crystal, symmetry, system, functional, remark, result
GaS, R-3m, "V substituting for Ga, 1 in 14", mBEEF, -, total spin magnetic moment of the cell 2 μB; max. atomic spin moment m_s 2.037 μB
Ti₃Si, Pm3̄n, -, DFT-LDA, doubtful: it includes the strain energy of another functional's geometry, formation energy per atom -0.5 eV per atom
MgSc2Co, P4/mmm, "(110) surface, 8.8 Å film", DFT-LDA, -, net magnetic moment μ 0.0 Bohr magnetons per atom
Ta₄NbV₂, P2₁/m, -, r2SCAN meta-GGA, -, computed E_gap 0.0 eV
Ga₄N₂AsSb, P4̄m2, "phosphorus atom occupying an antimony lattice site, 1/4 substitution", DFT (PBEsol), doubtful, energy of substitution -1.0 eV
Mo₂Sb₃, C2/m, "bismuth atom occupying an antimony lattice site (site 3 of 3), 1/18 substitution", r2SCAN+rVV10, doubtful: it includes the strain energy of another functional's geometry, energy of substitution 0.7 eV
ordered Rb₀.₅Na₀.₅MgP, P4mm, "neutral missing rubidium atom, 24-atom supercell, elemental reference states", r2SCAN+D3(BJ)-ATM, -, defect formation enthalpy ΔH_f 2.6 eV
W₂Co₃Ni₃(101̄0), R32, 5.8 Å slab, r2SCAN meta-GGA, -, avg. NN distance r_NN 2.385 Å; film thickness (nucleus to nucleus) 4.814 Å; separation of the closest pair of atoms 2.291 Å
CuAu₅Sn₄, I4, -, r2SCAN+SOC, -, D(E) averaged from about 0.2 eV below to about 0.2 eV above E_F 0.401 states/eV per atom
Mg8Pt2Bi3, Cmmm, "(100) surface, 13.4 Å film", DFT (PBEsol), -, computed E_gap 0.0 eV
Y₄Au₃Zn, P4/mmm, -, DFT (PBEsol), -, D(E) averaged from about 0.4 eV below to about 0.4 eV above E_F 0.726 states/eV per atom
Mg₂NF, Fd3̄m, -, r2SCAN meta-GGA, -, strong-absorption edge at α = 10 × 10⁴ cm⁻¹ 4.502 eV; reflectivity R(λ = 589 nm) 9.461 %; n(589 nm) 1.880; imaginary refractive index (589 nm) 0.106; n(193 nm) 2.193; imaginary refractive index (193 nm) 0.300
Ba₂CdP₂(100), Cmc2₁, 4.4 Å slab, optPBE-vdW, doubtful: it includes the strain energy of another functional's geometry, surface energy 0.7 J/m²
CdI2-type PdTe₂, -, -, r2SCAN+rVV10+SOC, -, D(E) averaged from about 0.4 eV below to about 0.4 eV above E_F 0.454 states/eV per atom
Ra₂SrPo₃(101̄0), P3̄m1, 4.4 Å slab, HISS, -, electron affinity (EA) 4.0 eV
chalcopyrite CdSiAs2, I-42d, -, r2SCAN meta-GGA, doubtful, static k value 14
YCu₆Ge₂, P4/mmm, "neutral missing copper atom (14-fold site), 36-atom supercell, elemental reference states", DFT-LDA, doubtful: it includes the strain energy of another functional's geometry, defect formation enthalpy ΔH_f 1.1 eV
ordered In₀.₃₇₅Ga₀.₂₅Al₀.₃₇₅P, Cm, "mercury atom occupying a gallium lattice site (site 1 of 2), 1/4 substitution", TASK, "doubtful: the moment doesn't fit the electron count, so bands are partly filled on this k-mesh", total spin magnetic moment of the cell 0.546 μB; max. atomic spin moment m_s 0.105 μB
scrutinyite (PbO₂), -, "(010) face, 11.9 Å slab", HSE06 hybrid DFT, doubtful: it includes the strain energy of another functional's geometry, surface energy 0.9 J/m²
FePt2, I41/amd, "(001) surface, 23.0 Å film", DFT (PBEsol), -, computed E_gap 0.0 eV
Ta₄Pt(100), I4/m, 3.5 Å slab, r2SCAN meta-GGA, -, D(E) averaged from about 0.2 eV below to about 0.2 eV above E_F 0.770 states/eV per atom
Mo2As2P, Imm2, -, r2SCAN+D3(BJ)-ATM, -, formation energy per atom -0.4 eV per atom
MgSc₂N(101̄0), P6₃/mmc, 13.9 Å slab, v2-sregTM, -, D(E) averaged from about 0.2 eV below to about 0.2 eV above E_F 0.934 states/eV per atom
Sc₂C, P3̄m1, "titanium atom occupying a scandium lattice site, 1/18 substitution", r2SCAN meta-GGA, -, D(E) averaged from about 0.4 eV below to about 0.4 eV above E_F 0.772 states/eV per atom